Zr6HfC2N5 (#44) was studied in r2SCAN, where its cell length a equals 3.264 Å, its lattice parameter b equals 4.606 Å and its cell parameter along the c axis equals 22.86 Å.
Sn2S3Se (#156) was studied in r2SCAN+D3(BJ), where its cell length a equals 3.700 Å and its cell parameter along the c axis equals 24.09 Å.
Within HSE06, Ba2SiSe5 (#8) is found to have a cell length a of 8.672 Å, a lattice parameter b of 10.55 Å and a cell parameter along the c axis of 6.842 Å.
V substituting for Ti in Ti6Ir7Al16 (Fm-3m) (1 in 6) was studied in r2SCAN, where its cell length a equals 12.06 Å, its avg. dopant–NN distance (16 neighbors) equals 3.079 Å and its atomic volume change ΔΩ/Ω_0 equals -0.457 %.
Cd2Mg2S3Se (#8) was studied in r2SCAN, where its cell length a equals 15.20 Å, its lattice parameter b equals 4.138 Å and its cell parameter along the c axis equals 7.160 Å.
Y2NBi (#129) was studied in r2SCAN, where its cell length a equals 4.546 Å, its cell parameter along the c axis equals 9.066 Å, its density equals 7.103 g/cm3, its average nearest-neighbour interatomic distance equals 2.502 Å and its shortest nearest-neighbor distance equals 2.207 Å.
A Sn substitutional on Hg in HgTe (mercury telluride) (#216) (1 in 16) was studied in r2SCAN, where its cell length a equals 6.612 Å, its avg. dopant–NN distance (4 neighbors) equals 3.045 Å and its atomic volume change ΔΩ/Ω_0 equals 1.794 %.
Al2NaKSi2 (#99) was studied in r2SCAN, where its cell length a equals 4.166 Å and its cell parameter along the c axis equals 8.065 Å.
Within r2SCAN, an As substitutional on Sb in CuSc4C2Sb (#187) (1 in 4) is found to have a cell length a of 3.395 Å, a cell parameter along the c axis of 13.39 Å, an avg. dopant–NN distance (12 neighbors) of 3.193 Å and an atomic volume change ΔΩ/Ω_0 of -1.109 %.
Within r2SCAN, a Fe substitutional on Ni in Heusler SnNiRh2 (1 in 8) is found to have a cell length a of 6.153 Å, an avg. dopant–NN distance (8 neighbors) of 2.637 Å and an atomic volume change ΔΩ/Ω_0 of 0.643 %.
Within r2SCAN, a Cd substitutional on Au (9-fold site) in Zn6Au4Sr (#187) (25% Cd) (remark: doubtful: the k-mesh, or the interpolation on it, may be too coarse) is found to have a cell length a of 7.340 Å and a cell parameter along the c axis of 4.380 Å.
PtRhMo (#107) was studied in r2SCAN, where its cell length a equals 2.748 Å, its cell parameter along the c axis equals 11.71 Å, its density equals 14.79 g/cm3, its average nearest-neighbour interatomic distance equals 2.689 Å and its shortest nearest-neighbor distance equals 2.660 Å.